formula	case	theory	interatomic distance between the newly bonded Ga and Cl atoms in the product [Å]
hydroxylated β-Ga2O3(010), with 5.8 terminal OH and 5.8 bridging OH per nm²	etch step *Ga + *OH + HCl(g) → *Ga-Cl + H2O(g) (HCl turning OH into H2O), cell area 1.37 nm²	r2SCAN+rVV10	2.20